formula	symmetry	system	functional	remark	result
vapor-phase abstraction reaction of SiH(CH3)3 with oxygen atoms producing SiH(CH2)(CH3)2 and OH	-	-	ωB97M-V//ωB97X-D3(BJ)	-	reaction enthalpy at 298 K -5.7 kJ/mol; Gibbs energy of reaction at 100 °C and 1 bar -20.8 kJ/mol; Gibbs energy of reaction at 200 °C and 1 bar -24.8 kJ/mol; Gibbs energy of reaction at 300 °C and 1 bar -28.9 kJ/mol; Gibbs energy of reaction at 400 °C and 1 bar -33.0 kJ/mol
the reaction CH2CH(O)CHCH* → CH2CH(O)CHC* + H* on Ir(111)	-	-	rev-vdW-DF2	not checked against measurements	reaction energy (each species adsorbed separately) -0.38 eV
Si0.5Ge0.5(100)-(2×1), with one H on each dimer atom	-	reaction Si-H* + PH3 → Si-PH2* + H2, 1.22 nm² cell, gas at 10 Pa	transition-state theory on optB88-vdW//r2SCAN+rVV10	r2SCAN+rVV10 missed its lab check on sticking probabilities; one random arrangement of the alloy; with estimated vibrations	log10 of the rate constant of the reaction from the adsorbed state in s⁻¹ (250 °C) -8.4
gas-phase reaction MoOCl4 + cyclo[OSiH2OSiH2OSiH2OSiH2] → MoO(OSiH2OSiH2OSiH2OSiH2Cl)Cl3	-	second reactant: a molecular model of a siloxane ring of four Si; surface modeled: silica	r2SCAN-D4//ωB97X-D3(BJ)	not checked against measurements; the new group bends back onto the metal, which a surface may not allow	reaction enthalpy at 298 K -26.3 kJ/mol
O-vacancy defect in a-In-Ga-Zn-O of metal composition In:Ga:Zn = 2:1:2 (atomic)	-	E_F at the CBM, referenced to ½O2	DFT-r2SCAN	a learned potential made the glass; not checked against measurements	standard deviation over sites of the formation energy (charge +2) 0.63 eV
In3AlAs4	P-43m	Ru on In's site, an ordered alloy	DD-RSH-CAM	spin-orbit coupling matters here, and is left out; less sure for a partly filled d or f shell; a lower state may be missing	transition level above valence band (+1/0) 0.54 eV; transition level below conduction band (+1/0) 0.61 eV; transition level above valence band (0/-1) 0.92 eV; transition level below conduction band (0/-1) 0.23 eV
gas-phase reaction MoF6 + HCl → MoClF5 + HF	-	-	transition-state theory with Eckart tunneling on ωB97M-V//ωB97X-D3(BJ)	this method missed its lab check on rates; part of the path wasn't followed, so the barrier may be higher	log10 of the reaction probability per collision (100 °C, high-pressure limit) -16.8; log10 of the reaction probability per collision (200 °C, high-pressure limit) -14.0; log10 of the reaction probability per collision (300 °C, high-pressure limit) -12.1; log10 of the reaction probability per collision (400 °C, high-pressure limit) -10.8
gas-phase DEA reaction WSF + e⁻ → WS + F⁻	-	-	ωB97M-V//ωB97X-D3(BJ)	not checked against measurements; a ground state's spin is unsure	thermochemical threshold energy at 0 K 2.61 eV
gaseous VOF	-	name: fluorooxovanadium	B2GP-PLYP-D3(BJ)//ωB97X-D3(BJ)	the singlet is spin-contaminated, so the true gap is probably about twice this	electronic energy of the singlet relative to the triplet 0.33 eV
gas-phase ion-pair formation e⁻ + RhCp(CO)2 → Rh(CO)2⁺ + Cp⁻ + e⁻	-	-	B2GP-PLYP-D3(BJ)//ωB97X-D3(BJ)	not checked against measurements; a ground state's spin is unsure	thermochemical threshold energy at 0 K 10.23 eV
gaseous LaI3	-	name: lanthanum triiodide	B2GP-PLYP-D3(BJ)//ωB97X-D3(BJ)	not checked against measurements	adiabatic ionization energy (the cation is rearranged) 8.58 eV; adiabatic electron affinity 1.85 eV
isolated slab with 6 metal-atom layers built from bulk P42/nmc HfO2 in the (110) orientation	-	orientation given for a 3.6 × 3.6 × 5.2 Å bulk cell, excess oxygen bound as peroxide, 2 O per 26 Å² cell on each surface	LDA on r2SCAN+rVV10 geometries	not checked against measurements	surface energy (mean of both faces, relative to the crystal and free O2 at 0 K) 1.55 J/m²; energy relative to the bulk monoclinic (P21/c) phase and free O2 at 0 K 534.8 meV per cation; energy of the crystal that it was cut from relative to the bulk monoclinic (P21/c) phase 114.6 meV per cation; magnitude of the difference between its faces' vacuum levels 0.01 eV